Q: What does GGA-PBEsol give for an aluminum atom occupying an arsenic lattice site (site 2 of 2) in Y8GeAs4S3 (space group No. 166) (sublattice concentration 1/8)?
A: The energy of substitution is 3.52 eV.

Task: estimate the HSE result for P substituting for Se (4-fold site) in CaY2Se4 (space group Imma) (1 in 32) (remark: doubtful: it includes the strain energy of another functional's geometry).
Answer: energy of substitution 2.86 eV

Task: estimate the DFT-LDA result for a gallium atom occupying an indium lattice site (8-fold site) in In3Zn8Ca3 (space group No. 12) (sublattice concentration 1/6) (remark: doubtful: it includes the strain energy of another functional's geometry).
Answer: energy of substitution -0.05 eV

Task: estimate the HSE06+D3(BJ) result for S substituting for Se (6-fold site) in Sb2Se2Te (space group R3m) (1 in 14) (remark: doubtful: it includes the strain energy of another functional's geometry).
Answer: energy of substitution -0.04 eV

Q: What does GGA-PBEsol give for a gold atom occupying a rhodium lattice site (10-fold site) in Ga6Rh4Y (space group No. 187) (sublattice concentration 1/12)?
A: The energy of substitution is 0.52 eV.

Q: What does SevenNet-l3i5 (machine-learned potential) give for Pb substituting for Si in stishovite (SiO2) (space group P42/mnm) (1 in 16)?
A: The energy of substitution is 8.67 eV.

Task: estimate the MACE-MPA-0 (machine-learned potential) result for Bi substituting for Se (site 7 of 7) in a sheet of Sn4SSe7 (1 in 21).
Answer: energy of substitution 1.32 eV

Task: estimate the N12 result for Te substituting for I (site 3 of 4) in HgI2Cl (space group P1) (1 in 16) (remark: doubtful: it includes the strain energy of another functional's geometry).
Answer: energy of substitution 0.96 eV